{"compound": "ordered Ge0.5Si2Sn0.5C2", "space_group": "P3m1", "system": "neutral V_Si defect (site 1 of 4), 30-site supercell", "method": "GFN1-xTB (tight binding)", "average DOS within approximately ±0.4 eV of the Fermi level [states/eV per atom]": 0.074}
{"compound": "IrO2 (iridium(IV) oxide)", "space_group": "P4_2/mnm", "system": "P_O defect, 1 out of 16", "method": "DFT (PBEsol)", "average DOS within approximately ±0.4 eV of the Fermi level [states/eV per atom]": 0.478}
{"compound": "CoThSi3", "space_group": "I4mm", "method": "r2SCAN+SOC", "average DOS within approximately ±0.4 eV of the Fermi level [states/eV per atom]": 0.325}
{"compound": "MoTiTe4", "system": "Bi_Ti defect in a sheet, Bi doping level: 16.7%", "method": "DFT-LDA", "average DOS within approximately ±0.4 eV of the Fermi level [states/eV per atom]": 0.666}
{"compound": "PdNiSi", "space_group": "P-62m", "method": "DFT-LDA", "average DOS within approximately ±0.4 eV of the Fermi level [states/eV per atom]": 0.280}
{"compound": "AuIn2", "space_group": "Fm-3m", "system": "neutral H interstitial, 24-atom cell", "method": "optB88-vdW", "average DOS within approximately ±0.4 eV of the Fermi level [states/eV per atom]": 0.301}
{"compound": "PdTe2 (palladium ditelluride)", "space_group": "P-3m1", "system": "Mo_Pd defect, 11.1% Mo doping, -1% biaxial strain in the (0001) plane", "method": "DFT (PBEsol)", "average DOS within approximately ±0.4 eV of the Fermi level [states/eV per atom]": 0.508}
{"compound": "TaWMo5P7", "space_group": "P3m1", "system": "neutral Mo vacancy (site 4 of 5), 42-atom cell", "method": "DFT (PBE)", "average DOS within approximately ±0.4 eV of the Fermi level [states/eV per atom]": 0.418}